Computed values

As2O3, neutral O vacancy (site 2 of 3) in a sheet, 20-atom cell | r²SCAN+rVV10 | E_vac − E_VBM: 5.40 eV
tetragonal Ag2CdSiS4 (#121), (100) face, t_film = 11.0 Å | HSE12 | E_vac − E_VBM: 6.99 eV
HgZnSeTe (Pmn21), (110) surface, 7.7 Å film | N12-SX (remark: doubtful: this k-mesh is coarse for a metal) | E_vac − E_VBM: 5.72 eV
Li2MgTiO4 (I-4m2), (100) surface, 6.0 Å film | HSE06 | E_vac − E_VBM: 6.57 eV
6H-PbI2, sheet, 3-layer stack | rev-vdW-DF2 | E_vac − E_VBM: 6.36 eV
tetragonal ordered ZnS0.25Te0.75 (#121), (100) face, t_film = 14.7 Å | PBEsol+D3 | E_vac − E_VBM: 4.67 eV
orthorhombic CdHg2STe2 (#44), (100) face, t_film = 8.9 Å | rev-vdW-DF2 | E_vac − E_VBM: 5.16 eV
monoclinic KAsF6 (#12), (001) face, t_film = 12.6 Å | PBEsol | E_vac − E_VBM: 9.65 eV
SnWMoS6, sheet | PBEsol | E_vac − E_VBM: 5.62 eV
tetragonal BaSr2Fe2O6 (#139), (101) face, t_film = 3.8 Å | PBEsol (remark: not the ground state) | E_vac − E_VBM: 3.89 eV
rhombohedral SrCaNI (#166), (11-20) face, t_film = 9.6 Å | PBEsol | E_vac − E_VBM: 3.30 eV
rhombohedral HgAsP (#160), (11-20) face, t_film = 5.1 Å | PBEsol | E_vac − E_VBM: 4.49 eV